Computed values

Task: estimate the PET-MAD-S 1.6 (machine-learned potential) result for rhombohedral Sc4S (R-3m).
Answer: compression modulus 63 GPa

Q: What does PBEsol give for hexagonal Ru3Sc3Ge2Si (P-62m)?
A: The compression modulus is 165 GPa.